DFT (PBE) run on L12-structured Ir3Nb with the Nb-richness parameter set to 0.46 finished: ⟨γ⟩ = 2.75 J m-2, spread in electron work function (EWF) = 435 meV